Task: estimate the LAK on r2SCAN geometries result for an In atom (bonded to 5 O at 2.04 to 2.34 Å) in amorphous InGaZnO4 of low density (5.24 g/cm³) (defect-free, quenched sample 8) (remark: such values missed their lab check, which had only other elements; a learned potential made the glass).
Answer: ¹¹⁵In quadrupole coupling C_Q (eQV_zz/h) -322 MHz

Q: What does LAK on r2SCAN geometries give for an In atom (neighbours O at 2.02, 2.11, 2.16, 2.20 and 2.47 Å; nearest metal In at 3.12 Å; 2.2 Å from the defect) at an O vacancy (charge +2; the missing O was bonded to 4 In; nearest metals In at 2.2 Å, In at 2.5 Å, In at 2.9 Å, In at 3.0 Å and In at 3.6 Å) in amorphous In2O3 (a-In2O3) (remark: such values missed their lab check, which had only other elements; a learned potential made the glass)?
A: The ¹¹⁵In quadrupole coupling C_Q (eQV_zz/h) is -349 MHz and the EFG tensor asymmetry is 0.57.